Calculated properties

crystal & space group & case & method & remark & result \\
\hline
zircon-type ZrSiO4 & - & point defect Ru_{i} & r²SCAN & - & QTAIM charge of the Ru atom with the defect in the +5 charge state 2.01 e; QTAIM charge of the Ru atom with the defect in the +4 charge state 1.74 e; QTAIM charge of the Ru atom with the defect in the +3 charge state 1.42 e; QTAIM charge of the Ru atom with the defect in the +2 charge state 1.05 e; QTAIM charge of the Ru atom with the defect in the +1 charge state 0.64 e; QTAIM charge of the Ru atom with the defect in the 0 charge state 0.07 e \\
Al7BN8 & Cm & Ru on Al's site, an ordered alloy, on the 4b site with 4 N neighbours at a mean 1.90 Å & r²SCAN & this charge state isn't settled & QTAIM charge of the Ru atom with the defect in the -2 charge state 0.13 e; QTAIM charge of the Ru atom with the defect in the -3 charge state -0.32 e \\
Ga3AlP4 & P-43m & point defect Ru_{Ga}, an ordered alloy & r²SCAN & - & QTAIM charge of the Ru atom with the defect in the +1 charge state 0.23 e; QTAIM charge of the Ru atom with the defect in the 0 charge state 0.21 e; QTAIM charge of the Ru atom with the defect in the -2 charge state 0.10 e \\
MgZnSe2 & P-4m2 & point defect Ru_{Mg}, an ordered alloy & r²SCAN+rVV10 & - & QTAIM charge of the Ru atom with the defect in the +2 charge state 0.60 e; QTAIM charge of the Ru atom with the defect in the +1 charge state 0.56 e; QTAIM charge of the Ru atom with the defect in the 0 charge state 0.65 e; QTAIM charge of the Ru atom with the defect in the -1 charge state 0.35 e \\